- PbGeSi4N8 (space group Pm): r2SCAN meta-GGA crystallographic density D_x 5.095 g cm⁻³, avg. NN distance r_NN 1.769 Å, cell length a 7.794 Å, lattice parameter b 3.025 Å, c-axis length 7.979 Å, angle between the a and c axes of the conventional cell 119.1 deg
- PdCo2PtIn2 (space group P3m1): DFT (PBEsol) ΔE_f 0.0 eV per atom
- ScMn2 (space group Fd-3m), on the lattice of ScOs2: DFT (PBEsol) elastic modulus C44 45.89 GPa, largest on-site spin moment 0.628 μ_B, VRH Poisson's ratio 0.255, aggregate compressional wave velocity V_P 4.291 km s⁻¹, shear sound speed (polycrystalline) 2.462 km s⁻¹, Debye temperature from elastic constants 321.0 K
- Mg2Hg2ZnTe5 (space group I-4m2), +2% biaxial strain in the (001) plane, other dimensions held: HSE06 hybrid DFT computed electronic band gap 1.2 eV
- Mn5CuGe2 (space group Amm2), -1% uniaxial strain along [010]: MACE-MPA-0 (machine-learned potential) volume 12 Å³ per atom
- Rh2Co3 (space group Fmmm), at 10 GPa: DFT (PBEsol) DOS within ~0.2 eV of E_F 1.599 states/eV per atom, electron spin polarization in an energy window around E_F -48.17 %, largest on-site spin moment 1.740 μ_B
- La2NiAl4Ge2 (space group I4/mmm), +2.4% biaxial strain in the (100) plane: DFT (PBEsol) computed electronic band gap 0.0 eV
- SbSe (space group Imm2), -3% biaxial strain in the (010) plane: r2SCAN+D3(BJ) volume 28 Å³ per atom
- Fe5Zn2Si (space group Cmmm): DFT (PBEsol) (remark: not the ground state) ΔE_f -0.1 eV per atom
- BeCdGe2As4 (space group I-4): EV93 computed electronic band gap 0.7 eV
- LuScTa2N4O2 (space group Fmm2): DFT (PBEsol) volume 12 Å³ per atom
- Mg4SnS2Se3 (space group R-3m): r2SCAN meta-GGA crystallographic density D_x 4.159 g cm⁻³, avg. NN distance r_NN 2.710 Å, cell length a 3.852 Å, c-axis length 48.19 Å, average nearest-neighbor distance at the 6-coordinate Mg site 2.692 Å
- RhPtAg2Al4 (space group P4mm): vdW-DF-cx DOS within ~0.2 eV of E_F 0.337 states/eV per atom
- C16H8Se3 (space group P212121): r2SCAN+D3(BJ) harmonic mean of the directional hole effective masses 3.816 m_e
- Pb3Sn2ZnS6 (space group C2/m): r2SCAN meta-GGA ΔE_f -0.6 eV per atom
- CaNiSi2 (space group P63/mmc): HISS K_0 89 GPa